Calculated properties

| formula | space group | method | cell volume per atom [Å3/atom] |
|---|---|---|---|
| Co2FePb | No. 225 | DFT-r2SCAN | 14 |
| Th2Au2Cd | P4/mbm | DFT-r2SCAN | 26 |